Simulation summary

TeO2(110) [P4_12_12]/GeSe(100) [Pnma] heterojunction, coincidence cell 2 | r2SCAN+rVV10 with HSE06 band edges | VBM of TeO2 relative to GeSe: -1.42 eV | CBM of TeO2 relative to GeSe: 1.38 eV
SrWO4(001) [I4_1/a]/ZnGeN2(010) [Pna2_1] heterojunction | r2SCAN+rVV10 with HSE06 band edges | VBM of SrWO4 relative to ZnGeN2: -1.65 eV | CBM of SrWO4 relative to ZnGeN2: 1.03 eV
Al(111) [Fm-3m] on TlInTe2(100) [I4/mcm] | r2SCAN+rVV10 with HSE06 band edges (remark: this method failed a lab check: a barrier's change between two metals on one substrate) | Ec − EF at the interface: -0.0100 eV | EF − Ev at the interface: 0.923 eV
La2O2S(0001) [P-3m1]/YCuS2(001) [Pnma] heterojunction, coincidence cell 3 | r2SCAN+rVV10 with HSE06 band edges | VBM of La2O2S relative to YCuS2: -0.0751 eV | CBM of La2O2S relative to YCuS2: 1.36 eV